First-principles data

At the r2SCAN+U level, Mn15O20Br6 [Fm-3m, No. 225] shows a per-atom electron population of the occupied Mn(3d) states of 4.9, a Mn 3d-band center vs. VBM (occupied states) of -4.06 eV, a per-atom electron population of the occupied O(2p) states of 5.0, an O 2p-band center vs. VBM (occupied states) of -3.95 eV, a per-atom electron population of the occupied Br(4p) states of 5.5 and a Br 4p-band center vs. VBM (occupied states) of -2.08 eV.